{"compound": "rhombohedral Al3CuIr2Ru2(10-10) surface", "space_group": "R-3m", "system": "3.6 Å thin film", "method": "HSE06", "work function φ [eV]": 4.39}
{"compound": "L21 GaFe2Ti(110) surface", "system": "6.1 Å thin film", "method": "LDA", "work function φ [eV]": 4.84}
{"compound": "Pt2Pd2Ni5", "space_group": "C2/m", "system": "(001) surface, 11.0 Å film", "method": "HISS", "remark": "doubtful: the run may have ended in a false, metastable or unconverged electronic or spin state", "work function φ [eV]": 4.74}
{"compound": "tetragonal TiSc4N4(100) surface", "space_group": "I4/m", "system": "3.5 Å thin film", "method": "WC", "work function φ [eV]": 2.11}
{"compound": "orthorhombic Pt5Ti(100) surface", "space_group": "Cmmm", "system": "5.8 Å thin film", "method": "HISS", "work function φ [eV]": 5.13}
{"compound": "orthorhombic Ga5CoIr6(001) surface", "space_group": "Immm", "system": "6.4 Å thin film", "method": "PBEsol", "work function φ [eV]": 5.20}
{"compound": "cubic FeSi(110) surface", "space_group": "Pm-3m", "system": "9.7 Å thin film", "method": "PBEsol", "work function φ [eV]": 5.03}
{"compound": "tetragonal Ni2CeGe2(100) surface", "space_group": "I4/mmm", "system": "4.1 Å thin film", "method": "PBEsol+SOC", "work function φ [eV]": 4.12}
{"compound": "monoclinic MoNbGe4(110) surface", "space_group": "C2/m", "system": "9.3 Å thin film", "method": "HSE06", "work function φ [eV]": 4.83}
{"compound": "CaHg2", "space_group": "P6/mmm", "system": "(11-20) surface, 9.8 Å film", "method": "HSEsol", "work function φ [eV]": 3.88}
{"compound": "Ba4MgIn", "space_group": "P4/mmm", "system": "(110) surface, 6.0 Å film", "method": "HSE06", "work function φ [eV]": 2.40}
{"compound": "HgPF6Br", "system": "In substituting for Hg in a sheet, 25% In", "method": "SG4", "remark": "doubtful", "work function φ [eV]": 7.41}
{"compound": "orthorhombic In3YMg2(100) surface", "space_group": "Cmmm", "system": "4.5 Å thin film", "method": "PBEsol", "work function φ [eV]": 3.62}
{"compound": "GaInYN3", "system": "slab cut parallel to the (100) plane, ~11 Å thick, indexed on the ordered crystal's axes, outermost N replaced by As", "method": "HSE06", "work function φ [eV]": 5.34}
{"compound": "monoclinic AlAg2La8(110) surface", "space_group": "C2/m", "system": "9.8 Å thin film", "method": "HISS", "work function φ [eV]": 2.70}
{"compound": "Zr6FeCo5", "space_group": "Cmmm", "system": "(010) surface, 20.0 Å film", "method": "HISS", "work function φ [eV]": 3.95}
{"compound": "InZnZr2", "system": "slab cut parallel to the (100) plane, thickness ≈ 11 Å, indexed as {110} in the underlying tetragonal cell, Ga substituted for the outermost In", "method": "vdW-DF-cx", "work function φ [eV]": 3.31}
{"compound": "ReWS4", "system": "I-for-S substitution (I_S) (site 3 of 4) in a sheet, on 1 of 24 sublattice sites", "method": "r2SCAN", "remark": "doubtful: a missing or small moment may come from starting with too little spin, or none", "work function φ [eV]": 5.67}
{"compound": "orthorhombic GaNi2La2(100) surface", "space_group": "Cmmm", "system": "5.9 Å thin film", "method": "optB88-vdW", "work function φ [eV]": 2.88}
{"compound": "tetragonal NbTi2CN2(110) surface", "space_group": "I4mm", "system": "8.6 Å thin film", "method": "WC", "work function φ [eV]": 3.04}
{"compound": "V11Ru", "space_group": "Immm", "system": "(001) surface, 18.7 Å film", "method": "r2SCAN", "work function φ [eV]": 4.85}
{"compound": "hexagonal Ga3ZnSc3Ge2(10-10) surface", "space_group": "P-62m", "system": "5.9 Å thin film", "method": "HSE06", "work function φ [eV]": 3.35}
{"compound": "Au2Al", "space_group": "Pnma", "system": "(001) surface, 4.4 Å film", "method": "r2SCAN", "work function φ [eV]": 4.77}
{"compound": "La2GaAl5", "space_group": "Amm2", "system": "(010) surface, 6.6 Å film", "method": "r²SCAN+SOC", "work function φ [eV]": 3.37}
{"compound": "monoclinic Al2Au8Y(110) surface", "space_group": "C2/m", "system": "8.1 Å thin film", "method": "SG4", "work function φ [eV]": 4.79}
{"compound": "Ti3MoRh2", "space_group": "P4/mmm", "system": "(110) surface, 8.8 Å film", "method": "HSE12s", "work function φ [eV]": 4.34}
{"compound": "LaGa6", "space_group": "P4/nbm", "system": "(101) surface, 4.7 Å film", "method": "HSE06", "work function φ [eV]": 3.43}
{"compound": "cubic AlAu4(001) surface", "space_group": "P213", "system": "6.9 Å thin film", "method": "r2SCAN", "work function φ [eV]": 4.83}
{"compound": "La2Sb", "space_group": "Pnma", "system": "(001) surface, 10.5 Å film", "method": "HSE06", "work function φ [eV]": 2.64}
{"compound": "Al6Cu3Ir", "system": "slab cut parallel to the (11-20) plane, ≈8-Å-thick layer", "method": "LDA", "work function φ [eV]": 4.67}
{"compound": "full-Heusler Pd2MgSb(110) surface", "system": "11.4 Å thin film", "method": "LDA", "work function φ [eV]": 4.50}
{"compound": "monoclinic Ru2Si(001) surface", "space_group": "C2/m", "system": "10.8 Å thin film", "method": "HSE06", "work function φ [eV]": 4.43}